Calculated properties

crystal, space group, system, functional, remark, result
Ni₆In₂C, Fm3̄m, "V_In× defect, supercell size: 36 atoms, reference: pure elements", optB88-vdW, doubtful: it includes the strain energy of another functional's geometry, defect formation energy 1.45 eV
La2NiTiO6, R-3, "(11-20) surface, 11.1 Å film", r2SCAN+rVV10, not the ground state, net moment 0.20 μB per atom
Ta₂CuAl₅, P4/mmm, "Mn_Cu defect, sublattice concentration 1/4", r2SCAN, -, lattice constant a 3.815 Å; lattice constant c 8.521 Å; mean distance from the doped site to its 12 nearest neighbours 2.784 Å; change in volume per atom 0.244 %
Zr₄ZnGaC₂, P6̄m2, "(112̄0) face, 6.6 Å thick film", LDA, -, density of states within about 0.2 eV of the Fermi level 0.744 states/eV per atom
SrCaHgP₂, Cmc2₁, "(110) face, 12.3 Å thick film", vdW-DF3-opt1, doubtful: it includes the strain energy of another functional's geometry, surface energy 1.06 J/m²
TiCu₄, Pnma, -, HISS, -, calculated band gap 0.00 eV
Sr₂Au₄AgGa₃, C222, "Zn_Ga defect (4-fold site), sublattice concentration 1/9", PBEsol, -, density of states within about 0.4 eV of the Fermi level 0.410 states/eV per atom
Cu₅Al₄, I4/mmm, "(110) face, 11.1 Å thick film", PET-MAD-S 1.6 (machine-learned potential), -, surface energy 1.45 J/m²